GGA-PBEsol gives PbGe5 (P3m1) (remark: metallic, and in good metals electrons carry most of the heat; the lattice part leaves out scattering by electrons, so may be too high) a lowest zone-center optical phonon frequency (negative if imaginary) of 33.17 cm-1, an average κ_L at 300 K of 7.557 W/mK, a lattice thermal conductivity κ_⊥ (normal to c) at 300 K of 8.768 W/mK and a Tr(κ_L)/3 at 300 K with zero isotopic mass variance of 7.897 W/mK. r²SCAN gives Cd3BiClI2 (Pm) a lowest zone-center optical phonon frequency (negative if imaginary) of 13.57 cm-1.